short-circuited Rh(110)/HfO2(001)/Rh(110) capacitor with a monoclinic (P21/c) film, d = 8 cation planes, strain-clamped to the polar phase, the 2-fold a axis along the polar phase's long axis, fcc Rh coherently strained to it, sharp single-domain model by RPBE on r2SCAN+rVV10 geometries (remark: not checked against measurements) => energy relative to the same capacitor with a polar film -104 meV per formula unit, part of the energy relative to the polar capacitor that comes from the two interfaces and the field -0.27 J/m²